DFT results

crystal  symmetry  system  method  remark  result
clean Si0.25Ge0.75(001)-2×1 slab  -  band of the scissor of PH2 bonded to Si (one mode per cell) at the reacting site after the step PH3(g) → PH2* + H* (at the two atoms of one dimer (bare Si and bare Si)), 2.5 nm² supercell  rev-vdW-DF2  not checked against measurements; the product may have lower forms  IR intensity per cell from the dynamic dipole normal to the surface 2.2 km/mol
SiC  P63mc  interstitial Na at the single Shockley stacking fault (3,1) on (0001), 4H polytype, Zhdanov numbers counted towards the Si face, charge +1  r2SCAN (VASP)  -  Bader charge of Na at the lowest-energy site near the middle of the fault 0.7 e; shortest Na-C distance on the lowest site near the fault's middle 2.087 Å
diamond-cubic Ge  Fd-3m  Pd on Ge's site, net spin 1 μB at charge -1 and 0 μB at charge -2  r²SCAN  the spin is unsure; one charge would lose its carrier to a band; this method missed its lab check  trap level Et − Ev (-/2-) 0.54 eV; trap depth Ec − Et (-/2-) -0.09 eV
elementary step N2O* ⟶ N2* + O* on a Ru(0001) surface precovered with 4-isopropyltoluene at 0.6 nm⁻²  -  1.59 nm² cell, cymene: p-cymene  optB88-vdW//rev-vdW-DF2  not checked against measurements  energy of reaction with all species adsorbed separately -2.95 eV
second transition state for Hf–O bond cleavage in Hf(OH)3-OHf(OH)3 (HfO2 cluster model) by HF in aqueous solution  -  no further explicit waters, etchant at 1 mol/L, a path on which the metal first binds the new group; at this point: H transfer  B3LYP-D4/C-PCM  -  distance between the central Hf and the leaving O 2.169 Å; magnitude of the imaginary frequency ν‡ 1269 cm^-1
RhSi  Pnma  Ti on Si's site  RPBE on r2SCAN geometries  not checked against measurements  dissolution energy of Ti with elemental bulk Ti and Si as reference states 0.98 eV
VN  #225  pure shear stress on the (111) plane in the [11-2] direction  PBEsol  not checked against measurements; in r2SCAN the structure is unstable, or nearly so, even before it's strained; another distortion may set in much earlier; earlier instabilities weren't tested  engineering shear strain γm corresponding to the stress maximum 49 %
zinc-blende ZnS  F-43m  Ti on Zn's site, net spin 1 μB at charge +1 and 2 μB at charge 0  HSE06  such barriers missed their lab check, and real ones can be far lower  ΔEb for electron capture, q = +1 (classical, from potential energy curves along the configuration coordinate) 0.92 eV; activation barrier for capture of an electron at charge +1, Marcus model 0.83 eV; classical h⁺ capture barrier (CCD curve crossing, q_initial = 0) 1.57 eV; Eb (Marcus), hole capture, q = 0 1.47 eV
atomic H adsorbed on Si-terminated tetragonal WSi2(112) precovered with 5.6 I per nm²  -  1.24 nm² cell  r2SCAN+rVV10//rev-vdW-DF2  the same calculation in rev-vdW-DF2 missed its lab check on clean surfaces; the surface itself rearranges; the layer has a lower arrangement that the search missed; may include a further rebuilding of the surface  formation energy relative to H2(g) -0.33 eV; ΔE_ads relative to the clean surface (positive = weaker adsorption) 0.36 eV
rearranged form of amorphous HfO2 with F, then modified (added HF: 6.7 per nm²)  -  recoil ejection of HfF5 from the surface, recoil of 12.83 eV along the outward normal given to the entire HfF5 group with the ligands it shares with neighbours, 2 Hf–F and 3 F–Hf surface bonds, Hf 1.62 Å beneath the top atom, cell area 1.19 nm², 0 K, one trajectory  r2SCAN molecular dynamics  may be off, as the trajectory didn't conserve energy well; a learned potential made the glass  normal component of the HfF5 kinetic energy after 148.3 fs 6.15 eV; normal component of the HfF5 kinetic energy after 172.3 fs 5.93 eV; normal component of the HfF5 kinetic energy after 197.8 fs 5.74 eV; normal component of the HfF5 kinetic energy after 223.3 fs 5.57 eV; normal component of the HfF5 kinetic energy after 248.8 fs 5.39 eV; normal component of the HfF5 kinetic energy after 274.3 fs 5.21 eV
monoclinic ZrO2  -  substitutional lead impurity at the zirconium site (PbZr), charge +1, spin 1/2, about C1 symmetry, nucleus: O with 2 Zr at 2.07 to 2.18 Å and 1 Pb at 2.11 Å, 3.03 Å from the atom with the most spin  HSE06  -  ¹⁷O A-tensor eigenvalue of smallest magnitude 2.21 MHz; ¹⁷O principal hyperfine coupling constant (middle by magnitude) 2.92 MHz; ¹⁷O principal hyperfine coupling constant (largest in magnitude) -6.94 MHz; core contribution to the ¹⁷O Fermi contact term 2.26 MHz
CH3CCCHCCHCH/CoSi2(110) with mixed Co/Si termination  -  -  r2SCAN+rVV10//rev-vdW-DF2  the same calculation in rev-vdW-DF2 missed its lab check  formation energy relative to CH4(g) and H2(g) 7.66 eV
Al2La  #227  one extra La atom, on an Al site, having kicked out the Al atom  r2SCAN + dilute-defect thermodynamics  not checked against measurements  low-temperature effective formation energy at exact stoichiometry 4.53 eV
the gas-phase ligand exchange Co(tmeda)Cl2 + SiH3N(CH3)2 → Co(N(CH3)2)(tmeda)Cl + SiH3Cl  -  tmeda: tetramethylethylenediamine  PBE0-D3(BJ)//ωB97X-D3(BJ)  not checked against measurements  ΔH of reaction at 298 K 90.6 kJ mol⁻¹
the reaction SiH2Cl2* → SiHCl2* + H* on Si-terminated IrSi(011) (axes b < a < c) precovered with 19.1 Ir per nm²  -  1.57 nm² cell  r2SCAN+rVV10//rev-vdW-DF2  not checked against measurements; the surface itself rearranges; it may split as it lands; an adsorbed state may be short-lived  energy of reaction with all species adsorbed separately -2.12 eV
MgZnSe2  P-4m2  Sb on Se's site, an ordered alloy, with the pure elements as reservoirs  HSE06  not checked against measurements  defect formation enthalpy with the Fermi energy at midgap 3.25 eV; thermodynamically stable charge state at EF = E_VBM + Eg/2 0.00 e; charge-state +3 formation energy (EF at the VB maximum) 1.76 eV; charge-state +2 formation energy (EF at the VB maximum) 2.11 eV; charge-state +1 formation energy (EF at the VB maximum) 2.50 eV; charge-state 0 formation energy (EF at the VB maximum) 3.25 eV